Simulation summary

With r²SCAN-D4//ωB97X-D3(BJ), we obtain for the electron-induced dipolar dissociation of gaseous CF4 into F⁻ and CF3⁺ (remark: not checked against measurements) a thermochemical threshold E_th(0 K) of 11.23 eV.

With optB88-vdW//rev-vdW-DF2, we obtain for a layer of adsorbed CN on Si-terminated HfSi(210) (lattice parameters b < c < a) (1.07 nm² of surface per periodic cell) (remark: not checked against measurements; the surface itself rearranges; at best metastable in rev-vdW-DF2; may be far too high, as forms that rebuild the surface were set aside) an average formation energy ΔE_form per adsorbed species at 11.2 adsorbates/nm², with gaseous CH4, NH3 and H2 as references of 2.61 eV.

Calculations on C2H4 adsorbed on Si0.5Ge0.5(100)-(2×1), with one H on each dimer atom (coverage 0.82 per nm², intact) with ωB97M-V//r²SCAN+rVV10 (remark: not checked against measurements; one random arrangement of the alloy; at best metastable, as a reacted form is lower in r2SCAN+rVV10) yield an adsorption energy (negative if bound) of -0.20 eV.

With G0W0@r²SCAN + r²SCAN relaxation energies, we obtain for Na substituting for C in 4H-CSi in No. 186 (at the 2b Wyckoff position with 4 Si nearest neighbours, average distance 1.88 Å) (remark: a lower state may be missing; the host's gap may be too narrow; not converged with the cell's size; not checked against measurements) a transition level ε(2+/+) measured from the VBM of 1.67 eV.

Calculations on the reaction Zr(acac)4* → Zr vacancy + Zr(acac)4(g) at a top Zr atom (originally bonded to 6 F) on β-ZrF4 (-111) facet (simulation cell with a 1.80 nm² cross-section parallel to the surface) with HSE06-D3(BJ)//r²SCAN+rVV10 (remark: not checked against measurements; a state may be metastable) yield an E_des of the etch product of 2.46 eV.

With rev-vdW-DF2, we obtain for an adlayer of ScCp on Sc/Si-terminated ScSi(010) (axes c < a < b) (1.16 nm² of surface per periodic cell) (remark: not checked against measurements; at best metastable in rev-vdW-DF2) an E_form per adsorbate (mean, 5.2 nm⁻², reference states Sc(s), CH4(g), H2(g)) of 4.19 eV.

With PBEsol + Boltzmann transport with a constant mean free path, we obtain for Lu5Pt3 in P63/mcm (r2SCAN structure) (remark: the same calculation in r2SCAN missed its lab check; a component's sign depends on the scattering that is assumed) a 295 K ordinary Hall coeff. (low field, B along a, − for electrons, + for holes) of 1.30 ×10⁻¹⁰ m³/C, an ordinary Hall resistivity per unit field ρ_H/B at 295 K for weak B along c (negative for electron-like conduction) of -0.358 ×10⁻¹⁰ m³/C and an orientation-averaged normal Hall coefficient at 295 K (low field, negative for n-type conduction) of 0.747 ×10⁻¹⁰ m³/C.

Calculations on substitutional vanadium in Si (charge 0, spin 1/2, about D2d symmetry, nucleus: Si with 4 Si at 2.36 Å, 5.94 Å from the atom with the most spin, mean of 4 alike) with r²SCAN on HSE06 geometries (remark: the ground state is unsure; sensitive to the k-mesh; the isotropic part lacks core polarization) yield an isotropic part of the ²⁹Si hyperfine tensor of 3.57 MHz and a ²⁹Si dipolar hyperfine coupling T (A∥ = a_iso + 2T) of 0.92 MHz.

With r²SCAN with HSE06 band edges, we obtain for Bi substituting for Ti in anatase O2Ti in No. 141 (growth conditions chosen to minimise the dopant's formation energy, chemical potentials of -1.79 eV (Bi) and -7.8 eV (Ti) referenced to the elements) (remark: not checked against measurements) a formation energy at the VBM for charge state +1 of -0.23 eV, a formation energy at the VBM for charge state 0 of 2.39 eV, a formation energy at the VBM for charge state -1 of 4.68 eV and a formation energy (E_F = E_g/2) of 1.58 eV.

Calculations on V_Ru-mediated In_Ru diffusion in Ru (path: the lowest for long-range travel) with DFT (PBEsol) (remark: a rival form or path lies close; this method missed its lab check) yield a diffusion barrier at -1.5% volume change under isotropic (hydrostatic) strain of 2.744 eV, a diffusion barrier at +1.5% volume change under isotropic (hydrostatic) strain of 2.574 eV, a hopping barrier for (001) biaxial strain of -2% of 2.804 eV, a hopping barrier for (001) biaxial strain of +2% of 2.440 eV, a migration energy at -1% strain under uniaxial stress along [100], most favorable orientation of 2.642 eV and a migration energy at +1% strain under uniaxial stress along [100], most favorable orientation of 2.587 eV.

Calculations on an In atom (bonded to 3 C, and to 3 Cu of the surface) of intact adsorbed InMe3 on pristine Cu(111) (surface coverage 1.14 nm⁻²) with RPBE ΔSCF on r²SCAN+rVV10 geometries (remark: not checked against measurements; at best metastable, as a reacted form is lower) yield a core-level In 3d5/2 binding-energy shift (relative to In bonded to 3 C in gaseous InMe3, after adding the adsorbate-free surface's work function) of -2.70 eV.

Calculations on C substituting for Si in α-quartz O2Si in No. 154 (charge -1, spin 1/2, about C1 symmetry, nucleus: O with 2 Si at 1.60 to 1.61 Å, 3.78 Å from the atom with the most spin) with r²SCAN on HSE06 geometries (remark: this charge is never the stable one; in a test radical the isotropic part was over 25% off the all-electron value) yield a ¹⁷O Fermi contact term of -9.16 MHz and a ¹⁷O dipolar hyperfine coupling T (A∥ = a_iso + 2T) of -0.65 MHz.